Computed values

Q: What does r2SCAN give for V2Fe in P-3m1?
A: The B0 is 116 GPa.